r²SCAN+D3(BJ)-ATM gives a (101̄0) slab of Zn₃SnMg₂S₃Se₃ [P31m, #157] (6.0 Å thick) an ionization potential (IP) of 5.1 eV. GGA-PBEsol gives CoRh [P6̄m2, #187] a density of electronic states g(E) within roughly 0.2 eV on either side of the Fermi level of 1.146 states/eV per atom, an average electron speed at the Fermi level of 3.488 10⁵ m/s, a spin polarisation near the Fermi level of -18.73 % and a largest atomic spin magnetic moment of 1.944 μ_B. r²SCAN+D3(BJ)-ATM gives a (010) slab of Nb₂AsP [Pc, #7] (19.1 Å thick) (remark: doubtful: so small a gap may close between the k-points) a calculated band gap E_g of 0.1 eV. PET-OMat-S (machine-learned potential) predicts that a neutral vacant Te site (site 2 of 3) in Mo₄S₂Se₃Te₃ [P3m1, #156] (supercell size: 36 atoms, reference: pure elements) (remark: doubtful: it includes the strain energy of another functional's geometry) has a formation energy E_f of 2.0 eV. GGA-PBE gives the (11-20) surface of GaAl2Sb3 [P3m1] (6.5 Å film) (remark: doubtful) a work function φ of 4.6 eV. PET-MAD-S 1.6 (machine-learned potential) gives SrLa2In [Fm-3m] an elastic stiffness constant C11 of 32.29 GPa, an elastic stiffness constant C12 of 36.08 GPa, an elastic stiffness constant C44 of 21.79 GPa and a highest Γ-point phonon frequency of the simulation cell of 113.6 cm-1. PBE+D3(BJ) gives a sheet of SnCuO2 [P4mm] (2 layers) a ⟨d_NN⟩ of 2.027 Å, a z_max − z_min of the atomic positions of 5.873 Å and a mean spacing of neighbouring layers of 4.326 Å. r²SCAN gives a (001) slab of rocksalt GeC [Fm3̄m, #225] (6.5 Å thick) a surface energy per unit area of 0.9 J/m². GGA-PBEsol gives InAl₂Sc₉N₁₂ [C2/m, #12] a mean In–neighbor distance (6 nearest neighbors) of 2.262 Å and a mean Al–neighbor distance (6 nearest neighbors) of 2.128 Å. GGA-PBEsol predicts that a (112̄0) slab of HgTaS₂ [R3̄m, #166] (5.0 Å thick) has a density of electronic states g(E) within roughly 0.2 eV on either side of the Fermi level of 0.263 states/eV per atom. GGA-PBE gives Zn₃HgS₂Se₂ [Cm, #8] (remark: doubtful) a static k value of 13. WC predicts that a (112̄0) slab of CuIr [P6̄m2, #187] (4.0 Å thick) (remark: doubtful: it includes the strain energy of another functional's geometry) has a surface energy per unit area of 2.7 J/m². GGA-PBEsol predicts that a (001) slab of Al₄Co [I4/m, #87] (3.8 Å thick) has a surface energy per unit area of 1.1 J/m². GGA-PBE predicts that a neutral vacant O site in corundum-type In₂O₃ [R3̄c, #167] (30-atom cell, O-rich growth conditions) has a formation energy E_f of 3.6 eV. GGA-PBEsol predicts that a (001) slab of FeB-type ZrSi (5.3 Å thick) has a density of electronic states g(E) within roughly 0.2 eV on either side of the Fermi level of 1.018 states/eV per atom. DFT-LDA predicts that HgMgS₂ [P4̄m2, #115] has an orientationally averaged effective hole mass (harmonic average) of 0.312 mₑ.